DFT results

We ran DFT (r2SCAN) on interstitial Hf in amorphous Ni₆₀Nb₄₀ (seeded in the largest open-volume sites and relaxed, site-averaged) (remark: not checked against measurements; a learned potential made the glass) and found that its heat of solution relative to bulk Hf is 0.66 eV and its solution energy at the saddle point of the lowest-barrier hop, relative to bulk Hf is 2.52 eV.
We ran PBEsol on r2SCAN geometries on an Os atom occupying a Si lattice site in Mo₃Si (No. 223) (chemical potentials bounded by the elemental phases or spontaneous vacancy formation, competing compounds not considered) (remark: not checked against measurements) and found that its dissolution energy of Os from bulk Os (Mo-rich) is 0.53 eV and its dissolution energy of Os from bulk Os (Si-rich) is 2.01 eV.
When interstitial B in IrO2 (P42/mnm) (most stable site, B next to 4 O, B taken from α-rhombohedral B) is calculated with PBEsol on rescaled r2SCAN geometries (remark: not checked against measurements), the solution energy E_sol excluding zero-point energy is 0.03 eV.
We ran PBEsol on r2SCAN geometries on Nb at an interstitial site in Ta₅N₆ (No. 193) (remark: not checked against measurements) and found that its dissolution energy of Nb, referenced to bulk Nb is 1.13 eV.
When an Al atom occupying a Si lattice site in NbSi₂ (No. 180) (chemical potentials bounded by the elemental phases or spontaneous vacancy formation, competing compounds not considered) is calculated with DFT (r2SCAN) (remark: not checked against measurements), the dissolution energy of Al from bulk Al (Nb-rich) is -0.64 eV and the dissolution energy of Al from bulk Al (Si-rich) is 0.16 eV.
We ran DFT (r2SCAN) on an Os atom occupying an Al lattice site in Al₃Sc (No. 221) (remark: not checked against measurements) and found that its Os impurity formation energy, referenced to bulk Os and bulk Al is -0.23 eV.
When one Kr atom in amorphous Nb2O5 (at one cell's lowest site, centred 2.92 Å from the nearest atom of the undisturbed glass, closest contact Kr to O 3.17 Å) is calculated with rev-vdW-DF2 on r2SCAN+rVV10 geometries (remark: not checked against measurements; a learned potential made the glass; bonds of the glass change), the E_sol (vs. free gas, < 0 if bound) is -0.24 eV.
We ran RPBE on r2SCAN geometries on an Os atom occupying an Al lattice site in TiAl₃ (No. 139) (lowest-energy inequivalent site, rich limits bounded by the elemental phases or spontaneous vacancy formation, competing compounds not considered) (remark: not checked against measurements) and found that its dissolution energy of Os from bulk Os (Ti-rich) is -0.04 eV and its dissolution energy of Os from bulk Os (Al-rich) is 0.48 eV.
When Ag at an interstitial site in Ti₂AlN (No. 194) is calculated with DFT (r2SCAN) (remark: not checked against measurements), the dissolution energy of Ag, referenced to bulk Ag is 2.53 eV.
We ran PBE0-D3(BJ) on r2SCAN+rVV10 geometries on one N2 molecule in borosilicate glass with a 4:15 molar ratio of boron to silicon (model composition Si₃₀B₈O₇₂) (guest in the most stable position of one cell, its centre 3.4 Å from the nearest atom of the empty glass, nearest guest–host pair N–O at 3.21 Å) (remark: not checked against measurements; the glass is a bond-switching model) and found that its E_sol (vs. free gas, < 0 if bound) is -0.29 eV.
We ran DFT (r2SCAN) on Cr on Si's site in TaSi2 (P6222) (remark: not checked against measurements) and found that its Cr impurity formation energy, referenced to bulk Cr and bulk Si is 1.56 eV.
When interstitial Ti in amorphous HfSiO₄ (net charge +3, Fermi energy at midgap, cell average over ground-state sites) is calculated with DFT (r2SCAN) (remark: not checked against measurements; a learned potential made the glass), the heat of solution relative to bulk Ti is -1.86 eV and the E_sol (ref. free Ti atom) is -6.51 eV.
When an Au atom occupying a N lattice site in VN (No. 187) (chemical potentials bounded by the elemental phases or spontaneous vacancy formation, competing compounds not considered) is calculated with optB86b-vdW on r2SCAN geometries (remark: not checked against measurements), the dissolution energy of Au from bulk Au (V-rich) is 8.88 eV and the dissolution energy of Au from bulk Au (N-rich) is 11.61 eV.
When interstitial Be in amorphous Ta₅₀Si₂₀N₃₀ (seeded in the largest open-volume sites and relaxed, site-averaged) is calculated with RPBE on r2SCAN geometries (remark: not checked against measurements; a learned potential made the glass), the heat of solution relative to bulk Be is 0.21 eV.
When interstitial P in amorphous Ru₅₀Zr₅₀ (seeded in the largest open-volume sites and relaxed, site-averaged) is calculated with RPBE on r2SCAN geometries (remark: not checked against measurements; a learned potential made the glass), the heat of solution relative to bulk P is -1.76 eV and the solution energy at the saddle point of the lowest-barrier hop, relative to bulk P is -1.09 eV.
We ran PBEsol on r2SCAN geometries on interstitial Ir in Ni3Si (Pm-3m) (remark: not checked against measurements; it pushes an atom of Ni off its site) and found that its dissolution energy of Ir, referenced to bulk Ir is 4.03 eV.
We ran PBEsol on r2SCAN geometries on interstitial K in amorphous Ru₅₀Ti₅₀ (seeded in the largest open-volume sites and relaxed, site-averaged) (remark: not checked against measurements; a learned potential made the glass; the glass settled further at some sites) and found that its heat of solution relative to bulk K is 4.10 eV and its solution energy at the saddle point of the lowest-barrier hop, relative to bulk K is 5.14 eV.
When an additional Sc atom dissolved in a-SiC:H (42% H) (net charge +1, Fermi energy at midgap, cell average over ground-state sites) is calculated with r2SCAN+rVV10 on r2SCAN geometries (remark: not checked against measurements; the glass is a bond-switching model; the glass settled further in some cells), the heat of solution relative to bulk Sc is 0.26 eV and the E_sol (ref. free Sc atom) is -3.93 eV.
We ran PBEsol on rescaled r2SCAN geometries on F at an interstitial site in Ta₂C (No. 164) (energetically favored site, fluorine surrounded by 4 Ta, supplied by HF decomposition giving off H₂) (remark: not checked against measurements) and found that its solution energy E_sol excluding zero-point energy is 1.95 eV and its dissolution energy with r2SCAN zero-point correction is 1.94 eV.
When Os on N's site in MoN (Pnma) is calculated with PBEsol on r2SCAN geometries (remark: not checked against measurements; the perfect host can distort, which makes this less sure), the solution energy of Os relative to bulk Os and N₂ is 8.28 eV.
When interstitial Li in amorphous TiSi (seeded in the largest open-volume sites and relaxed, site-averaged) is calculated with PBEsol on r2SCAN geometries (remark: not checked against measurements; a learned potential made the glass), the heat of solution relative to bulk Li is 0.51 eV.
When interstitial Ru in amorphous TeO₂ (net charge +3, Fermi energy at midgap, cell average over ground-state sites) is calculated with DD-PBE0 on r2SCAN geometries (remark: not checked against measurements; a learned potential made the glass), the E_sol (ref. free Ru atom) is -4.44 eV.
We ran RPBE on rescaled r2SCAN geometries on one P atom captured by the Os monovacancy in OsAl (No. 221) (7 Os and 4 Al around P, one Al hop giving V_Al + Al_Os, vacancy E_f included, P uptake from PH₃ with H₂ evolution, removed Os relative to its elemental phase) (remark: not checked against measurements) and found that its solution energy E_sol excluding zero-point energy is 0.56 eV and its dissolution energy with r2SCAN zero-point correction is 0.38 eV.
We ran DFT (r2SCAN) on one S atom captured by the Ti monovacancy in TiAlN₂ (No. 141) (2 N adjacent to S, one Al relocated from its regular position to one of the Ti sites, including the cost of creating the vacancy, reference states: gaseous S₂ for S, pure Ti for the removed atom) (remark: not checked against measurements) and found that its solution energy E_sol excluding zero-point energy is 6.41 eV and its ZPE-corrected solution energy is 6.47 eV.
We ran DD-PBE0 on r2SCAN geometries on interstitial Rh in amorphous Si₄O₅N₂ (net charge +3, Fermi energy at midgap, cell average over ground-state sites) (remark: not checked against measurements; a learned potential made the glass) and found that its E_sol (ref. free Rh atom) is 3.73 eV.
We ran RPBE on r2SCAN geometries on a Mn atom occupying a Nb lattice site in Nb₄N₃ (No. 139) (lowest-energy inequivalent site) (remark: not checked against measurements) and found that its Mn impurity formation energy, referenced to bulk Mn and bulk Nb is 1.51 eV.
When Be on Si's site in RuSi (Pm-3m) (rich limits set by the pure elements or spontaneous vacancies, ignoring other compounds) is calculated with optB86b-vdW on r2SCAN geometries (remark: not checked against measurements; may not be converged with the cell's size), the dissolution energy of Be from bulk Be (Ru-rich) is -0.96 eV and the dissolution energy of Be from bulk Be (Si-rich) is -0.36 eV.
When interstitial Mo in amorphous As₂Se₃ (net charge +3, Fermi energy at midgap, cell average over ground-state sites) is calculated with PBEsol on r2SCAN geometries (remark: not checked against measurements; a learned potential made the glass; the guest binds to a flaw of the glass in some cells), the heat of solution relative to bulk Mo is 1.05 eV and the E_sol (ref. free Mo atom) is -6.07 eV.
When interstitial Ir in amorphous Hf₂Si₂O₅N₂ (net charge +2, Fermi energy at midgap, cell average over ground-state sites) is calculated with DD-PBE0 on r2SCAN geometries (remark: not checked against measurements; a learned potential made the glass), the E_sol (ref. free Ir atom) is -2.90 eV.
We ran r2SCAN+rVV10 on r2SCAN geometries on an extra Mo atom in amorphous sp²-bonded BN (charge 0, mean over cells' lowest sites) (remark: not checked against measurements; the glass is a bond-switching model; the glass settled further in some cells) and found that its heat of solution relative to bulk Mo is 2.71 eV and its E_sol (ref. free Mo atom) is -3.28 eV.
We ran PBEsol on r2SCAN geometries on a Zn atom occupying a vanadium lattice site in V₂N (No. 162) (remark: not checked against measurements) and found that its Zn impurity formation energy, referenced to bulk Zn and bulk V is 2.73 eV.
We ran DFT (r2SCAN) on an Au atom occupying a Ti lattice site in Ti₃SiC₂ (No. 194) (lowest-energy inequivalent site) (remark: not checked against measurements) and found that its Au impurity formation energy, referenced to bulk Au and bulk Ti is 4.44 eV.